We ran r²SCAN on Cr3Ir7 (P21/m) and found that its net spin moment is 0.00 μB/atom.
We ran r²SCAN on Ti3MoIr (I4mm) and found that its net spin moment is 0.00 μB/atom.
When TaCu₂ (P6/mmm, hexagonal) is calculated with r²SCAN, the net spin moment is 0.00 μB/atom.
We ran GGA-PBEsol on sulvanite-type Cu₃VSe₄ and found that its net spin moment is 0.00 μB/atom.
We ran r²SCAN on Nb₇Ga₂₄Sb (P4/mmm, tetragonal) and found that its net spin moment is 0.00 μB/atom.
When Al₈Sb₇N (F4̄3m, cubic) is calculated with GGA-PBEsol, the net spin moment is 0.00 μB/atom.
We ran r²SCAN on NdCu₂Mn₅O₁₂ (Immm, orthorhombic) (remark: 4f moments left out) and found that its net spin moment is 0.80 μB/atom.
We ran r²SCAN on Fe₃Pt₄Cu (P4/mmm, tetragonal) and found that its net spin moment is 1.42 μB/atom.
We ran r²SCAN on LaAl₂Si₂ (P3̄m1, trigonal) and found that its net spin moment is 0.00 μB/atom.
We ran r²SCAN on Zn₇Au(O₂)₈ (P1̄, triclinic) and found that its net spin moment is 0.00 μB/atom.
We ran r²SCAN on RhSi (P2₁/c, monoclinic) and found that its net spin moment is 0.00 μB/atom.
When Pd₃In₇ (Im3̄m, cubic) is calculated with r²SCAN, the net spin moment is 0.00 μB/atom.
We ran r²SCAN on ErIrPb (P6̄2m, hexagonal) (remark: 4f moments left out) and found that its net spin moment is 0.00 μB/atom.
When AgSc₅S₈ (C2/m, monoclinic) is calculated with r²SCAN, the net spin moment is 0.00 μB/atom.
When half-Heusler LiGaSn is calculated with r²SCAN, the net spin moment is 0.00 μB/atom.
We ran r2SCAN+rVV10 on C6O3N6 (P21/c) and found that its net spin moment is 0.00 μB/atom.
We ran HSE on BiZrO₄ (P1̄, triclinic) and found that its net spin moment is 0.00 μB/atom.
When Ba₂InO₄ (I4/mmm, tetragonal) is calculated with r2SCAN+rVV10, the net spin moment is 0.14 μB/atom.
We ran r2SCAN+rVV10 on InSb₄Te₇ (P3̄m1, trigonal) and found that its net spin moment is 0.00 μB/atom.
We ran HSE06+D3 on AgCuZnGeTe₄ (I4̄, tetragonal) and found that its net spin moment is 0.00 μB/atom.
We ran r²SCAN on Tl₃LaO₆ (Ia3̄, cubic) and found that its net spin moment is 0.00 μB/atom.
When TiIrPt₂ (P4/mmm, tetragonal) is calculated with r²SCAN, the net spin moment is 0.00 μB/atom.
When SmZnPO (R3̄m, rhombohedral) is calculated with r2SCAN+rVV10 (remark: 4f moments left out), the net spin moment is 0.00 μB/atom.
When AlZr4Se8 (F-43m) is calculated with r²SCAN, the net spin moment is 0.00 μB/atom.